First-principles data

compound; space group; functional; N(E) within ~0.4 eV of E_F [states/eV per atom]
Mg4Au3Ga; P4/mmm, #123; AM05; 0.280